Simulation summary

| crystal | case | method | remark | lower limit of log10 of the uptake rate on Ru(0001) over that on chlorinated HfO2 (150 °C) | lower limit of log10 of the uptake rate on Ru(0001) over that on chlorinated HfO2 (250 °C) | lower limit of log10 of the uptake rate on Ru(0001) over that on chlorinated HfO2 (350 °C) | upper limit of log10 of the uptake rate on Ru(0001) over that on chlorinated HfO2 (150 °C) | upper limit of log10 of the uptake rate on Ru(0001) over that on chlorinated HfO2 (250 °C) | upper limit of log10 of the uptake rate on Ru(0001) over that on chlorinated HfO2 (350 °C) |
|---|---|---|---|---|---|---|---|---|---|
| bare Ru(0001) versus chlorinated monoclinic HfO2(-111), with 2.3 terminal Cl and 6.9 bridging Cl per nm² | initial uptake of RuO4 with no inhibitor, precursor at 10 Pa | transition-state theory on optB88-vdW//r²SCAN+rVV10 (no better than guessing on published processes) | r2SCAN+rVV10 missed its lab check on sticking probabilities; first steps on ideal surfaces, not a film's selectivity; the limits are for a further step that takes 1 s or no time; this approach missed its lab check on selectivity; uptake on Ru(0001) may be too high | 13.9 | 12.0 | 10.7 | 23.3 | 21.9 | 21.0 |